Q: What does PBEsol give for the (111) surface of AuCu3-type YSn3 in Pm-3m (13.4 Å film) (remark: doubtful)?
A: The electronic DOS in a window of about ±0.2 eV centered on the Fermi energy is 0.579 states/eV per atom.

Q: What does PBE+D3(BJ) give for a sheet of Mo3ReS8 in Cm (1 layer)?
A: The electronic DOS in a window of about ±0.2 eV centered on the Fermi energy is 0.286 states/eV per atom.